Simulation summary

DFT-PBEsol predicts that Al5Co4Ta (P4/mmm) has a formation energy of -0.5 eV/atom. DFT-PBEsol gives the (11-20) face of GaInHf4N2 (P-6m2) (4.8 Å film) a surface energy of 2.0 J/m2.